We ran transition-state theory on ωB97M-V//r²SCAN+rVV10 on the reaction O-AlMe(OiPr)* + OH → O-Al(OH)(OiPr)* + Me (ligand's substitution by a radical; following O-H* + AlMe2(OiPr) → O-AlMe(OiPr)* + CH4; the grafted Al is bonded to one O and one OH of the surface) on hydroxylated α-cristobalite SiO2(101) with 4.9 single silanols per nm² (1.63 nm² supercell) (remark: not checked against measurements; a barrierless path may exist; an electron probably moves on adsorption; the saddle may be that of another motion; the surface has already gained unpaired spins) and found that its log10 of the rate constant of crossing the barrier in s⁻¹ (from the adsorbed state, 100 °C) is 8.4, its log10 of the rate constant of crossing the barrier in s⁻¹ (from the adsorbed state, 200 °C) is 9.3, its log10 of the rate constant of crossing the barrier in s⁻¹ (from the adsorbed state, 300 °C) is 9.9 and its log10 of the rate constant of crossing the barrier in s⁻¹ (from the adsorbed state, 400 °C) is 10.3.